Computed values

Formula, Space group, System, experimental value, Theory, Remark, Calculated band gap [eV]
AlSiP3, Pnma, "(100) surface, 5.9 Å film", -, HSE06, "doubtful: the cells may differ in a second way, such as a distortion that only some of them made, so their differences needn't come from the stated change", 1.77
tetragonal vanadium dioxide, I4/m, "(100) facet, 10.0 Å film", bulk VO2 (phase not stated): band gap = 0.6 eV (approximate value), r2SCAN, -, 0.00